First-principles data

When orthorhombic Sr4GaSi3 [Pmm2] is calculated with GGA-PBEsol, the theoretical electronic band gap is 0.00 eV. We ran r2SCAN+rVV10 on tetragonal ZnBeTe2 [I-42d] (temperature: 300) and found that its lattice contribution to the thermal conductivity at 300 K, maximized over direction (Boltzmann equation, r2SCAN functional) is 17.18 W/(m K), its Tr(κL)/3 of the isotopically pure material at 300 K (BTE, r2SCAN functional) is 17.75 W/(m K), its four-phonon contribution to the total scattering rate of heat-carrying phonons at 300 K (BTE, r2SCAN) is 9.5 %, its r2SCAN BTE mean free path Λ50 at 50% thermal conductivity accumulation at 300 K is 206.1 nm, its κph,a (300 K, r2SCAN BTE) is 17.18 W/(m K) and its r2SCAN lattice thermal conductivity κL in the b direction at 300 K from the phonon Boltzmann equation is 17.18 W/(m K). When tetragonal ZrNb2Pd9 [I4/mmm] is calculated with r²SCAN, the crystal density is 10.99 g cm⁻³, the E_hull (compound itself excluded from the hull) is 17 meV atom⁻¹, the crystal binding energy relative to isolated atoms is 5.18 eV/atom and the DOS at EF is 0.36 per eV per atom. When the (11-20) surface of HfNiAl [P-62m] (no spin) is calculated with r²SCAN, the surface energy σ is 2.23 J/m². We ran PET-MAD, in a cluster expansion on structures that the potential relaxed and DFT didn't on CuCdGaS3 [C2221] (pair: Cd Cu) (remark: or higher) and found that its T for full site disorder (MLIP-based CE) is 4000 K. When cubic Zn8Te7Se [F-43m] is calculated with HSE, the theoretical electronic band gap is 1.87 eV. We ran GGA-PBEsol on rhombohedral Y2CH(10-17) surface [R-3m] and found that its surface energy σ is 1.06 J/m². When tetragonal MgSnAs2 [P-4m2] is calculated with HSE, the theoretical electronic band gap is 0.69 eV. We ran r2SCAN+rVV10 on hexagonal La3Y2Bi3 [P63/mcm] (remark: with spin-orbit coupling) and found that its E_hull (compound itself excluded from the hull) is 54 meV atom⁻¹. When trigonal terbium oxyselenide [P-3m1] is calculated with r²SCAN (remark: 4f moments left out), the magnetic moment per atom is 0.00 μB/atom. In experiments on SiP2 (phase not stated), the bulk modulus is 128.4 GPa (298 K). We ran r2SCAN+rVV10 on orthorhombic silicon diphosphide [Pbam] and found that its compression modulus is 26 GPa. We ran Boltzmann equation in r2SCAN+U, with Hf's mass set to 91.2 on tetragonal HfWO4 [I41/amd] (temperature: 300, grain: 20, mass of: Hf, mass: 91.2) and found that its mean relative phonon linewidth at 300 K (BTE, r2SCAN+U, one element's mass changed) is 2.40 %, its coherence fraction κC/κL at 300 K (r2SCAN+U, BTE, one element's mass changed) is 7.26 %, its τ_4ph⁻¹/τ_tot⁻¹ of heat-carrying modes (300 K, BTE, r²SCAN+U, modified mass for one element) is 3.6 % and its mean free path above which phonons carry half of the heat at 300 K (Boltzmann transport equation, r²SCAN+U, altered mass for one element) is 32.1 nm. When orthorhombic BaAu2GeS4 [I222] is calculated with HSE, the theoretical min. direct gap is 1.70 eV. We ran r2SCAN+U on Sr2V3O9 [Cc] and found that its cell volume per atom is 13.2 Å³/atom. When the (111) surface of PbCu2O2 [C2/c] is calculated with r2SCAN+rVV10, the surface energy σ is 0.67 J/m². When orthorhombic NiVTe2(010) surface [Pmna] is calculated with r²SCAN, the surface energy σ is 0.05 J/m².